## diniobium nitride (Nb$_2$N) (space group P-31m), migration of the Si interstitial
PBEsol on r2SCAN geometries results
remark: not checked against measurements
true interstitial energy above the ground-state configuration on a host lattice site: 0.60 eV